Simulation summary

Formula	Case	Method	Remark	Result
OH-terminated amorphous HfO2 (6.7 OH nm⁻²)	O atom (in C6H17HfN2O; bonded to H and Hf; donating an H bond to O) of the adsorbed product of the step O-Hf(NEtMe)3* + H2O → O-Hf(NEtMe)2(OH)* + HNEtMe (earlier: Hf(NEtMe)4 binds at O-H and loses NEtMe as HNEtMe), coverage 0.84 × 10¹⁴ cm⁻²	HSE06 ΔSCF on r2SCAN+rVV10 geometries	not checked against measurements; one small patch, and a learned potential made the glass; the product may have lower forms	core-level O 1s binding-energy shift (relative to O bonded to 2 H in gaseous H2O) -4.73 eV
amorphous multicomponent oxide with In, Ga and Zn cations in a mole ratio of 3:1:1	O atom (neighbours Ga at 1.90 Å (which has 5 O), In at 2.17 Å (6 O), In at 2.23 Å (4 O), In at 2.41 Å (5 O); 2.73 Å from the defect) at interstitial H (charge -1; as H on metal; nearest metals Zn at 1.7 Å, In at 1.8 Å, Zn at 2.8 Å, Ga at 3.1 Å and In at 3.2 Å)	r2SCAN ΔSCF	not checked against measurements; a learned potential made the glass; usually not the lowest form at this charge; without the cell's charged background, about 0.2 eV higher per unit of positive charge	core-level O 1s binding-energy shift (relative to its element's mean in the defect-free film) -0.04 eV